Calculations on Ir at the Zr position in m-zirconia (charge 0, spin 1/2, about C1 symmetry, nucleus: Zr with 7 O at 2.05 to 2.26 Å, 3.2 Å from the atom with the most spin) with DFT-HSE06 (remark: hardly checked against measurements for such a metal; the isotropic part lacks core polarization) yield a b(⁹¹Zr) (axial hf coupling, A∥ = a + 2b) of -1.42 MHz.
With PBEsol on HSE06 geometries, we obtain for a complex of Zr at the Hf position and Zr at the Hf position in ferroelectric orthorhombic hafnium oxide (charge -1, spin 1/2, about C1 symmetry, nucleus: Zr with 7 O at 2.08 to 2.27 Å, part of the defect and with the most spin) (remark: hardly checked against measurements for such a metal; the electron may be partly the host's own; the orbital term is left out, and may be large; the isotropic part lacks core polarization) a b(⁹¹Zr) (axial hf coupling, A∥ = a + 2b) of -12.0 MHz.
Calculations on a complex of P at the Si position and P at the Si position in zircon-type ZrSiO₄ (charge +1, spin 1/2, about Cs symmetry, nucleus: Zr with 8 O at 2.18 to 2.37 Å, with the most spin) with PBEsol on HSE06 geometries (remark: hardly checked against measurements for such a metal; this charge is never the stable one; the orbital term is left out, and may be large; the isotropic part lacks core polarization) yield a b(⁹¹Zr) (axial hf coupling, A∥ = a + 2b) of 19.3 MHz.
With DFT-HSE06, we obtain for a complex of an O-site vacancy and Y at the Hf position in ordered Hf₀.₅Zr₀.₅O₂ in Pc, #7 (polar orthorhombic phase, Hf and Zr in alternate (001) planes, charge 0, spin 1/2, on the O site with 2 Hf and 1 Zr at a mean 2.11 Å, about C1 symmetry, nucleus: Zr with 6 O at 2.03 to 2.22 Å, with the most spin) (remark: the isotropic part lacks core polarization) a b(⁹¹Zr) (axial hf coupling, A∥ = a + 2b) of -12.9 MHz.